DFT results

Task: estimate the HSE06 result for In2Al2PSb2As in Cmm2.
Answer: bulk modulus B0 60 GPa

Q: What does PBEsol give for tetragonal BaMgAg2In in I-4m2, no. 119?
A: The bulk modulus B0 is 48 GPa.

Task: estimate the EAM (force field) result for rhombohedral Co2AgAl4 in R3m, no. 160 (remark: doubtful: it relaxed to a cell whose proportions differ from the given one's by over 8%).
Answer: bulk modulus B0 102 GPa

Q: What does PBEsol give for FrKI2 in R-3m?
A: The bulk modulus B0 is 11 GPa.

Q: What does PBEsol give for cubic Ba2CaFeO6 in Fm-3m, no. 225?
A: The bulk modulus B0 is 120 GPa.

Q: What does PBEsol give for trigonal CoAg in P-3m1, no. 164?
A: The bulk modulus B0 is 156 GPa.

Q: What does PET-OMat-S (machine-learned potential) give for monoclinic TaW3Mo4 in P2/m, no. 10?
A: The bulk modulus B0 is 261 GPa.

Task: estimate the PBEsol result for monoclinic HfZrN2 in C2/m, no. 12.
Answer: bulk modulus B0 275 GPa